| Crystal | Space group | System | Method | Remark | Result |
|---|---|---|---|---|---|
| tetragonal Mg3Sc4Cu(110) slab | P4/mmm | film thickness 11.5 Å | mTASK | - | density of electronic states g(E) within roughly 0.2 eV on either side of the Fermi level 0.849 states/eV per atom |
| MgIr2Sn2 | - | (10-10) film, about 12 Å thick (on the ordered crystal's own axes), with Pt for the outermost Ir | optB88-vdW | - | density of electronic states g(E) within roughly 0.2 eV on either side of the Fermi level 0.410 states/eV per atom |
| MgPd2As | Pnma | (001) surface, 5.6 Å film | PBEsol | - | density of electronic states g(E) within roughly 0.2 eV on either side of the Fermi level 0.567 states/eV per atom |
| rhombohedral SrLaTeSe | R3m | - | r2SCAN | - | density of electronic states g(E) within roughly 0.2 eV on either side of the Fermi level 0.478 states/eV per atom; mean magnitude of the group velocity on the Fermi surface 4.875 10⁵ m/s |
| CrMn2Si | P4/mmm | - | PBEsol+SOC | - | density of electronic states g(E) within roughly 0.2 eV on either side of the Fermi level 0.701 states/eV per atom |
| tetragonal Ni3Sn(100) slab | I4/mmm | film thickness 3.8 Å | PBEsol | doubtful: the average over energy may be far from the value at the Fermi level itself, and can even change the other way | density of electronic states g(E) within roughly 0.2 eV on either side of the Fermi level 1.456 states/eV per atom |
| Ca3MnGa3Ge2 | - | (10-10) film, about 12 Å thick (on the ordered crystal's own axes), with Mg for the outermost Ca | r2SCAN | - | density of electronic states g(E) within roughly 0.2 eV on either side of the Fermi level 0.332 states/eV per atom; spin polarisation near the Fermi level -24.31 %; highest spin moment of any atom 3.826 μ_B |
| orthorhombic Mg2YIn3 | Cmmm | - | HSE06 | - | density of electronic states g(E) within roughly 0.2 eV on either side of the Fermi level 0.360 states/eV per atom |
| monoclinic Sr3In4Ga2(010) slab | C2/m | film thickness 7.3 Å | HSE06 | - | density of electronic states g(E) within roughly 0.2 eV on either side of the Fermi level 0.539 states/eV per atom |
| FePd2Zn | - | (110)-oriented film, about 8 Å thick, with silver in place of the outermost zinc | HSE06 | - | density of electronic states g(E) within roughly 0.2 eV on either side of the Fermi level 0.260 states/eV per atom; highest spin moment of any atom 3.492 μ_B |
| orthorhombic UPtGe(100) slab | Imm2 | film thickness 4.3 Å | r2SCAN | - | density of electronic states g(E) within roughly 0.2 eV on either side of the Fermi level 0.777 states/eV per atom; spin polarisation near the Fermi level 44.91 %; highest spin moment of any atom 2.692 μ_B |
| tetragonal Nb2Co2In(101) slab | P4/mbm | film thickness 4.2 Å | BLYP | - | density of electronic states g(E) within roughly 0.2 eV on either side of the Fermi level 0.983 states/eV per atom |
| monoclinic La6NSe3S2(010) slab | C2/m | film thickness 12.3 Å | BEEF-vdW | - | density of electronic states g(E) within roughly 0.2 eV on either side of the Fermi level 0.669 states/eV per atom |
| CaIn2Ir4Ge4 | - | (001)-oriented film, thickness ≈ 13 Å, indices referred to the ordered cell | LDA | - | density of electronic states g(E) within roughly 0.2 eV on either side of the Fermi level 0.431 states/eV per atom |
| monoclinic Sr3In4Al2(010) slab | C2/m | film thickness 9.7 Å | HSE06 | - | density of electronic states g(E) within roughly 0.2 eV on either side of the Fermi level 0.522 states/eV per atom |
| tetragonal ScZrGe(001) slab | P4/nmm | film thickness 15.0 Å | LDA | - | density of electronic states g(E) within roughly 0.2 eV on either side of the Fermi level 0.730 states/eV per atom |